We ran r²SCAN+D3(BJ) on a (010) slab of Rh$_2$B (rhodium boride) in Pnma (5.7 Å film) and found that its surface energy is 2.5 J/m2.
When the (001) surface of CoVO4 in C2/m (11.8 Å film) is calculated with PET-OMat-S (machine-learned potential), the surface energy is 0.5 J/m2.